DFT results

monoclinic HfO2 (001), thickness t = 10.3 Å by MS2 (remark: doubtful: it includes the strain energy of another functional's geometry) → surface energy σ 1.68 J/m2